Calculated properties

| Compound | Symmetry | System | Method | Result |
|---|---|---|---|---|
| ordered CdSe0.6Te0.4 | Imm2 | (100) face, thickness t = 6.8 Å | PBE | mean distance to the closest neighbouring atom 2.668 angstrom; z_max − z_min of the slab's atomic positions 5.072 angstrom; closest atom–atom distance 2.612 angstrom |
| Ge2CO2 | I-4m2 | - | PBE+D3(BJ) | calculated minimum vertical band gap 1.391 eV |
| BiBa2SbO4Cl2 | Amm2 | - | PBEsol | electron effective mass m* 0.74 m0 |
| ordered Hf0.5Ti0.5Te2 | P-3m1 | - | PBE | density of states within about 0.4 eV of the Fermi energy 0.373 states/eV per atom |